First-principles data

Compound, Space group, Case, Functional, Bulk modulus B0 [GPa]
ordered In0.2Ga0.8Sb, Cm, -, MACE-MPA-0 (machine-learned potential), 47
LiIrSe2, P-3m1, external pressure of 4 GPa, PET-OMat-S (machine-learned potential), 87
Hf2Ti2NbN5, R-3m, -, PET-MAD-S 1.6 (machine-learned potential), 232
MgCd2Sn2Te5, R-3m, -, DFT-PBEsol, 51
Cu2Au3Ge, Cmmm, lattice fixed to that of Cu2Au3Sn, DFT-HSE06, 86
RuGe2, P4/mmm, -, MACE-MPA-0 (machine-learned potential), 147
chalcopyrite BeCN2, -, -, DFT-HSE06, 347
HfTi2Zn3, P4/mmm, -, SOGGA11, 106
GeSiO3, P2/c, -, SevenNet-0 (machine-learned potential), 37
fergusonite YNbO4, C2/c, -, PET-OMat-S (machine-learned potential), 132
LaNi2Ga, P63/mmc, -, SevenNet-l3i5 (machine-learned potential), 88
Ga4Al3Sb2As5, R3m, -, PET-OMAD-S (machine-learned potential), 58